Simulation summary

[r²SCAN+SOC] Sr3BiAlO6 (P21/c): valence spin splitting = 0.00 meV, valence spin splitting coefficient α = 0.00 eV Å, conduction spin splitting = 0.00 meV, conduction spin splitting coefficient α = 0.00 eV Å
[r²SCAN+SOC] α-Li3BO3: valence spin splitting = 0.00 meV, valence spin splitting coefficient α = 0.00 eV Å, conduction spin splitting = 0.00 meV, conduction spin splitting coefficient α = 0.00 eV Å
[r²SCAN+SOC] PtAu2F6 (P2_1/c): valence spin splitting = 0.00 meV, valence spin splitting coefficient α = 0.00 eV Å, conduction spin splitting = 0.00 meV, conduction spin splitting coefficient α = 0.00 eV Å
[r²SCAN+SOC] LiTl(NO3)2 (C2/c): valence spin splitting = 0.00 meV, valence spin splitting coefficient α = 0.00 eV Å, conduction spin splitting = 0.00 meV, conduction spin splitting coefficient α = 0.00 eV Å